First-principles data

* CuRh5Al9 [R3]: SOGGA11 cell volume per atom 15.6 Å³/atom
* AsB₂Ta₃ [P6₃/mmc], neutral vacant As site, supercell size: 36 atoms: DFT-PBEsol density of states within about 0.4 eV of the Fermi energy 0.286 states/eV per atom
* SSe₃Si₂ [Cm], substitutional Cl impurity at the Se site (site 3 of 3), sublattice concentration 1/18: r2SCAN+rVV10 net spin magnetic moment per cell 1 Bohr magnetons, largest local magnetic moment (spin contribution) 0.147 Bohr magnetons
* SrMgIrGe2 [I-4m2], neutral Ge interstitial, 25-atom cell: DFT-PBEsol density of states within about 0.4 eV of the Fermi energy 0.452 states/eV per atom
* Al₆MoNb(010) surface [C2/m], film thickness 3.9 Å: PBEsol+DMFT largest paramagnetic-state d-shell local moment at long times 0.285 Bohr magnetons, max. instantaneous d moment 1.776 Bohr magnetons, quasiparticle mass renormalisation 1.102
* Nb5WMn4 [P4/mmm]: DFT-PBEsol density of states within about 0.2 eV of the Fermi energy 0.592 states/eV per atom, polycrystalline shear modulus in the Voigt-Reuss-Hill approximation 81.40 GPa, Hill-averaged Young's modulus 219.2 GPa, elastic stiffness constant C11 407.3 GPa, elastic stiffness constant C12 159.2 GPa, elastic stiffness constant C13 145.5 GPa
* Al₃CoCu₂Hf₂Zr(110) surface [Amm2], film thickness 5.6 Å: DFT-HSE06 electron work function 3.87 eV
* Ge₂PbSSn₂Te₄ [P1]: DFT-r2SCAN electron effective mass 0.22 m0
* zinc telluride [P-3m1]: rVV10 computed max. energy gap near EF 0.582 eV, computed HOMO-LUMO gap 0.582 eV; vs measured: ZnTe (cubic, F-43m): band gap = 2.25 eV (300 K)
* Cu2Ni3Ge2 [R-3m]: MACE-MPA-0 (machine-learned potential) cell volume per atom 12.6 Å³/atom
* BeS₂Zn(010) surface [Pmc2₁], film thickness 12.5 Å: HSEsol computed band-gap energy 4.15 eV
* Hf2Fe3Sn [P63/mmc], (10-10) surface, 13.1 Å film: DFT-r2SCAN electron work function 3.95 eV